Task: estimate the DFT (r2SCAN) result for GdAlO3 (R-3c).
Answer: effective mass of holes in the a–b plane 2.2 m0 and m*_h,∥c 1.1 m0

Q: What does r2SCAN+U+rVV10 give for MnBaBr₄ (I4₁/amd)?
A: The effective mass of holes in the a–b plane is 2.9 m0 and the m*_h,∥c is 18 m0.

Task: estimate the r2SCAN+rVV10 result for C10H12N4OS (P-1).
Answer: effective hole mass 9° away from the [1−10] direction 2.4 m0 and effective hole mass 14° away from the [110] direction 19 m0

Q: What does r2SCAN+U+rVV10 give for MnHCl3 (P-1)?
A: The hole mass along the a-axis is 0.68 m0.